First-principles data

1. pristine (100) surface of TiN, reaction Ru(EtCp)2 → C14H17Ru* + H* (by C-H scission, on the surface's metal atoms; Ru(EtCp)2 = bis(ethylcyclopentadienyl)ruthenium) at a full inhibitor layer of diethyl disulfide (bound by Et2S2 → 2 C2H5S*; 2.8 per nm²), less one molecule per cell,, 1.78 nm² surface unit cell: rev-vdW-DF2//r2SCAN+rVV10 (remark: not checked against measurements) transition-state energy relative to the separated reactants 1.49 eV, Ea from the adsorbed state 2.18 eV, ΔETS, inhibited minus uninhibited surface, each at its best site 1.00 eV
2. bare a-HfO2, reaction Mo(PhEt)2 → Mo(PhEt)* + PhEt (Mo(PhEt)2 = bis(ethylbenzene)molybdenum), 1.19 nm² surface unit cell: HSE06-D3(BJ)//r2SCAN+rVV10 (remark: r2SCAN+rVV10 missed its lab check on barriers; a higher saddle may lie on the way; a lower path may exist; an unconfirmed saddle; crowded by its periodic images; one patch of a glass that a learned potential made) Ea from the adsorbed state 1.96 eV
3. bare Ru(0001) surface, reaction C3H8ClSi* + H2O → SiMe3Cl + OH* at a full inhibitor layer of chlorotrimethylsilane (bound by SiMe3Cl → SiC3H8Cl* + ½ H2; 2.5 per nm²), 1.57 nm² surface unit cell: rev-vdW-DF2//r2SCAN+rVV10 (remark: r2SCAN+rVV10 missed its lab check on layers' densities and losses; a barrierless path may exist; a higher saddle may lie on the way; other bonds change too; some of the layer's molecules broke further as it was packed) transition-state energy relative to the separated reactants -0.02 eV, largest on-path barrier, referenced to a local minimum along the path 0.66 eV
4. bare W(110) surface, reaction [C4H9S]* + WF6 → F* + [C4H9S]WF5* at a full inhibitor layer of butanethiol (bound by BuSH → C4H9S* + ½ H2; 6.1 per nm²), less one molecule per cell,, 1.48 nm² surface unit cell: r2SCAN+rVV10 (remark: not checked against measurements; the reference layer relaxed to a lower form) reaction energy with the products still adsorbed, referenced to the separated reactants -1.93 eV, ΔE_rxn (separated reactants → separated products) 2.54 eV
5. bare Mo(110) surface, MoCl5 adsorbed on a full inhibitor layer of thiophene (bound by thiophene → C4H4S*; 2.6 per nm²), 1.54 nm² surface unit cell: optB88-vdW//r2SCAN+rVV10 (remark: not checked against measurements) molecular adsorption energy, E(surface + molecule) − E(surface) − E(molecule) -2.24 eV
6. amorphous SiO2 with 4.1 OH per nm², reaction C6H6O3P* + H* → C6H6 + HO3P* at a full inhibitor layer of phenylphosphonic acid (bound by PhPO3H2 + OH* → PC6H6O3* + H2O; 3.4 per nm²), 1.45 nm² cell: optB88-vdW//r2SCAN+rVV10 (remark: r2SCAN+rVV10 missed its lab check on layers' densities and losses; one patch of a glass that a learned potential made; other bonds change too; the slab has a lower form) activation barrier 3.03 eV, largest on-path barrier, referenced to a local minimum along the path 3.08 eV, energy of reaction to the adsorbed products 0.14 eV, reaction energy ΔE, products fully separated 0.75 eV, reaction energy for desorption of the gaseous product 0.61 eV
7. bare Cu(111) surface, reaction TiBr4 → TiBr3* + Br* at a full inhibitor layer of aniline (bound by aniline → C6H6N* + ½ H2; 5.4 per nm²), 1.48 nm² surface unit cell: rev-vdW-DF2//r2SCAN+rVV10 (remark: not checked against measurements; a surface atom is drawn up, over an unknown barrier; includes a rearrangement of the surface; the inhibitors move aside, over an unknown barrier) reaction energy with the products still adsorbed, referenced to the separated reactants 0.29 eV